Calculated properties

When germanium at the iodine position (Ge$_{\mathrm{I}}$) in orthorhombic KIO$_{2}$F$_{2}$ (Pca2$_{1}$, #29) (1 of 4 replaced) is calculated with r2SCAN, the calculated width of the largest electronic gap close to E$_{F}$ is 3.430 eV and the calculated ε(lowest unoccupied) − ε(highest occupied) is 0.824 eV.

We ran WC on the (110) surface of V4W3Cr (P4/mmm) (6.4 Å film) and found that its calculated electronic band gap is 0.00 eV.

When a neutral vacant antimony site (Va$_{\mathrm{Sb}}$) (next to 1 Se and 5 Te) in triclinic Sb$_{2}$SeTe$_{2}$ (P-1, #2) (vs. pure elements, 30 atoms/cell) is calculated with HSE06+D3(BJ) (remark: doubtful: it includes the strain energy of another functional's geometry), the energy of formation is 2.27 eV.

When a sheet of Hf2TiSe6 (P-31m) (1 layer) is calculated with LDA, the VBM depth below vacuum is 5.52 eV.

We ran PET-MAD-S 1.6+D3(BJ) (machine-learned potential) on monoclinic MgAg$_{2}$SiTeS$_{3}$ (Cm, #8) and found that its polycrystalline shear wave velocity is 1.907 km/s and its Debye temperature derived from elastic moduli is 224.7 K.

We ran HSE06 on rhombohedral ZrNb$_{3}$O$_{6}$ (R-3, #148) and found that its cell length a is 8.150 Å and its length of lattice vector c is 14.51 Å.

When a neutral vacant sulfur site (Va$_{\mathrm{S}}$) in rhombohedral BaMgS$_{2}$O$_{8}$ (R-3, #148) (48-atom supercell) is calculated with LDA, the total spin magnetic moment of the cell is 6 μB and the maximum site-projected spin moment is 1.475 μB.

We ran PBEsol+U on the (110) surface of Ca4FeO5 (I4/m) (10.4 Å film) and found that its E$_{vac}$ − E$_{CBM}$ is 1.11 eV.